Simulation summary

* MnFeB₈ (space group P2/m, #10): DFT (LDA) magnetic moment 0.04 Bohr magnetons per atom